DFT results

[DD-PBE0 on HSE06 geometries] rutile titania, Ni_Ti defect, charge -2, spin 1, approx. D2h: net spin on all the Ni atoms = 1.66 electrons, net spin on all the O atoms = 0.24 electrons, net spin on all the Ti atoms = 0.10 electrons